Simulation summary

Within HSE06, GaTlSiO4 (space group P6_3, hexagonal) is found to have a calculated minimum vertical gap between the valence and conduction bands of 5.39 eV, a calculated band gap including spin-orbit coupling of 5.17 eV and a calculated SOC-corrected minimum direct gap of 5.19 eV.